Crystal	Symmetry	Functional	Wavenumber of the lowest-lying optical phonon at the Brillouin zone centre (negative if imaginary) [1/cm]
trigonal Ti5MoN6	No. 164	SevenNet-l3i5 (machine-learned potential)	-93.77
rhombohedral LiCaTeI	No. 160	DFT (LDA)	18.12